Calculated properties

* InGaZnO₄ (IGZO) (space group P2/m, #10), point defect Oᵢ, ordered-cation model, ground-state structure for each q: HSE06 (remark: not checked against measurements) transition level above valence band (+1/0) 0.79 eV, pressure coefficient of the transition level's height above the valence band (+1/0) -25 meV/GPa, pressure coefficient of the transition level's depth below the conduction band (+1/0) 48 meV/GPa
* adatom of H on free-standing monolayer WS2 (2H) under 2% biaxial tension: r2SCAN+rVV10 (remark: the same atoms are lower as another defect; such values missed their lab check) transition level above valence band (+1/0) 0.89 eV, transition level below conduction band (+1/0) 0.58 eV, transition level relative to the vacuum level (+1/0) -4.93 eV
* zinc-blende gallium arsenide (space group F4̄3m, #216), point defect Moᵢ: DD-RSH-CAM (remark: a lower state may be missing; spin-orbit coupling matters here, and is left out; less sure for a partly filled d or f shell; this method missed its lab check) transition level above valence band (+2/+1) 0.41 eV, transition level below conduction band (+2/+1) 1.16 eV, transition level above valence band (+1/0) 0.86 eV, transition level below conduction band (+1/0) 0.71 eV
* monoclinic hafnia (space group P2₁/c, #14), Hᵢ-N_O associate, O site with 3 Hf ligands, mean bond length 2.08 Å, net spin moment 1 μB when the charge is +1 and 0 μB when it is 0: r²SCAN (remark: one charge is never the lowest (negative U); this method missed its lab check) transition level above valence band (+1/0) 0.54 eV, transition level below conduction band (+1/0) 4.05 eV
* alpha-arsenic selenide, point defect Ge_Se, 4e site, 2-fold As coordination, ⟨d⟩ = 2.43 Å: HSE06 transition level above valence band (+2/0) 0.51 eV, transition level below conduction band (+2/0) 1.54 eV
* sphalerite zinc selenide, point defect Cᵢ: DD-RSH-CAM (remark: a lower state may be missing; this method missed its lab check) transition level above valence band (0/-1) 2.36 eV, transition level below conduction band (0/-1) 0.72 eV, transition level above valence band (-1/-2) 2.75 eV, transition level below conduction band (-1/-2) 0.33 eV
* beta-silicon nitride, point defect Tiᵢ, ground-state configuration in each charge state: r²SCAN (remark: not checked against measurements) transition level above valence band (+2/+1) 2.04 eV, pressure coefficient of the transition level's height above the valence band (+2/+1) 1 meV/GPa, pressure coefficient of the transition level's depth below the conduction band (+2/+1) 14 meV/GPa
* CuAu-I ordered InGaAs2 (space group P-4m2), Nb on Ga's site, net spin 1 μB at charge +1 and 2 μB at charge 0: DD-r2SCAN transition level above valence band (+1/0) 0.39 eV, transition level below conduction band (+1/0) 0.26 eV
* 3R-molybdenum disulphide, point defect C_Mo: G0W0 from r2SCAN + r2SCAN+rVV10 relaxation energies (remark: not converged with the cell's size; not checked against measurements) transition level above valence band (0/-1) 0.51 eV, transition level above valence band (-1/-2) 1.09 eV
* diamond cubic silicon (space group Fd3̄m, #227), point defect Cu_Si, ground-state configuration in each charge state: DD-r2SCAN (remark: the spin is unsure) transition level above valence band (+1/0) 0.15 eV, pressure coefficient of the transition level's height above the valence band (+1/0) -2 meV/GPa, pressure coefficient of the transition level's depth below the conduction band (+1/0) -15 meV/GPa; vs experiment: Si (Fd-3m): defect level above the valence band = 0.24 eV (for Cu, donor, deep)
* N_Cl in free-standing monolayer β-ZrNCl: dielectric-dependent range-separated hybrid r2SCAN (remark: such values missed their lab check) transition level above valence band (0/-2) 2.57 eV, transition level below conduction band (0/-2) 1.31 eV, transition level relative to the vacuum level (0/-2) -5.40 eV
* zircon-type ZrSiO₄, point defect La_Zr, ground-state configuration in each charge state: HSE06 (remark: not checked against measurements) transition level above valence band (+1/0) 0.14 eV, pressure coefficient of the transition level's height above the valence band (+1/0) -3 meV/GPa, pressure coefficient of the transition level's depth below the conduction band (+1/0) 31 meV/GPa